[PET-MAD-S 1.6 (machine-learned potential)] Ga2Se2Te [I41md, #109], Ge-for-Se substitution (Ge(Se)), on 1 of 16 sublattice sites: ΔE_sub = 2.6 eV
[rev-vdW-DF2] Sn2Ag2Ba [I4/mmm, #139], La-for-Ba substitution (La(Ba)), on 1 of 5 sublattice sites (remark: doubtful: it includes the strain energy of another functional's geometry): ΔE_sub = 0.1 eV
[GGA-PBEsol] NiPt3Zr2Si4 [P-4m2, #115], Zn-for-Ni substitution (Zn(Ni)), on 1 of 4 sublattice sites: ΔE_sub = 1.0 eV
[BLYP] Sc2Co3Al [R-3m], Cd substituting for Al, 1 in 4 (remark: doubtful: it includes the strain energy of another functional's geometry): ΔE_sub = 2.0 eV
[r²SCAN] Sn2Rh [I4/mcm, #140], Ge-for-Sn substitution (Ge(Sn)), on 1 of 16 sublattice sites: ΔE_sub = 0.4 eV
[r²SCAN] BaAg2GeSe4 [I222], Bi substituting for Se, 1 in 16: ΔE_sub = 2.2 eV
[GGA-PBEsol] AuTi3C [Pm-3m, #221], B-for-C substitution (B(C)), on 1 of 8 sublattice sites: ΔE_sub = 1.5 eV
[WC] Al4CuAgPt2 [Pmm2, #25], Ge-for-Al substitution (Ge(Al)) (site 4 of 4), on 1 of 16 sublattice sites (remark: doubtful: it includes the strain energy of another functional's geometry): ΔE_sub = 1.1 eV
[r²SCAN+SOC] GeBi2Te4 [R-3m, #166], Hf-for-Bi substitution (Hf(Bi)), on 1 of 8 sublattice sites (remark: doubtful: it includes the strain energy of another functional's geometry): ΔE_sub = -1.8 eV
[r²SCAN+SOC] Ir2Nb2Mg [P4/mbm, #127], W-for-Nb substitution (W(Nb)), on 1 of 12 sublattice sites: ΔE_sub = 1.0 eV
[GGA-PBEsol] Al8CoHf2 [P4/mmm, #123], Ti-for-Hf substitution (Ti(Hf)), on 1 of 8 sublattice sites: ΔE_sub = 0.1 eV
[r²SCAN] Zr6C5O [C2/m], B substituting for C (site 1 of 3), 1 in 20: ΔE_sub = 1.1 eV
[PET-OMat-S (machine-learned potential)] Bi2CuCa [P4/nmm, #129], Sn-for-Bi substitution (Sn(Bi)) (8-fold site), on 1 of 16 sublattice sites: ΔE_sub = 0.1 eV
[PET-OMat-S (machine-learned potential)] Y2Ir4NiGa3 [C222], Fe substituting for Ir (site 1 of 3), 1 in 12: ΔE_sub = 0.8 eV
[HSE] Ag2CO3 [P21/m, #11], Ir-for-Ag substitution (Ir(Ag)), on 1 of 12 sublattice sites (remark: doubtful: it includes the strain energy of another functional's geometry): ΔE_sub = 2.5 eV
[LDA] ZrHf3S5Te3 [Pm, #6], Bi-for-Te substitution (Bi(Te)) (next to 2 Hf and 1 Zr), on 1 of 6 sublattice sites (remark: doubtful: it includes the strain energy of another functional's geometry): ΔE_sub = 1.3 eV
[r²SCAN] RaPdO3 [P63mc], Cu substituting for Pd, 1 in 6: ΔE_sub = 0.9 eV
[HSE] Mg3Zn2 [C2/m], Cu substituting for Zn, 1 in 12: ΔE_sub = -0.1 eV
[MACE-MPA-0 (machine-learned potential)] Au7Pd [Fm-3m, #225], Ni-for-Pd substitution (Ni(Pd)), on 1 of 4 sublattice sites: ΔE_sub = 0.8 eV
[GGA-PBEsol] Pd11Mn [Immm, #71], Ni-for-Pd substitution (Ni(Pd)) (site 2 of 5), on 1 of 33 sublattice sites (remark: not the ground state): ΔE_sub = 0.2 eV
[r²SCAN] InZr4MgC2 [P-6m2, #187], Zn-for-In substitution (Zn(In)), on 1 of 4 sublattice sites: ΔE_sub = 1.0 eV
[r²SCAN+rVV10] orthorhombic Ba2SiO4 [Pnma, #62], In-for-Si substitution (In(Si)), on 1 of 4 sublattice sites: ΔE_sub = 8.5 eV
[r²SCAN] Ba2LaTaO6 [R-3], Na substituting for Ta, 1 in 4: ΔE_sub = 13.9 eV
[MS-PBEl] antiperovskite AlLa3N [Pm-3m, #221], Ga-for-Al substitution (Ga(Al)), on 1 of 8 sublattice sites (remark: doubtful: it includes the strain energy of another functional's geometry): ΔE_sub = -0.3 eV
[GGA-PBEsol] CuNiScMg [F-43m, #216], Zr-for-Sc substitution (Zr(Sc)), on 1 of 8 sublattice sites: ΔE_sub = 0.1 eV
[r²SCAN] Pd5Al6 [C2/m], Si substituting for Al (12-fold site), 1 in 30: ΔE_sub = 1.0 eV
[SevenNet-0 (machine-learned potential)] Zn8IrMg3 [P3m1, #156], Mn-for-Mg substitution (Mn(Mg)) (next to 4 Mg and 12 Zn), on 1 of 9 sublattice sites: ΔE_sub = 0.5 eV
[optB86b-vdW] L12 Rh3Ti, Cr-for-Ti substitution (Cr(Ti)), on 1 of 8 sublattice sites (remark: doubtful: it includes the strain energy of another functional's geometry): ΔE_sub = 2.0 eV
[r²SCAN+rVV10] HfCs2BrI5 [I4mm, #107], Cl-for-Br substitution (Cl(Br)), on 1 of 4 sublattice sites (remark: doubtful: it includes the strain energy of another functional's geometry): ΔE_sub = -0.4 eV
[r²SCAN] Ti2ZrC3 [I4/mmm, #139], B-for-C substitution (B(C)) (next to 2 Ti and 4 Zr), on 1 of 15 sublattice sites: ΔE_sub = 1.5 eV
[r²SCAN+rVV10] Mo2SSeTe2 [P1], I substituting for Se, 1 in 6: ΔE_sub = 1.6 eV
[GGA-PBEsol] hexagonal Ti5Si3, In-for-Ti substitution (In(Ti)) (15-fold site), on 1 of 20 sublattice sites: ΔE_sub = 1.8 eV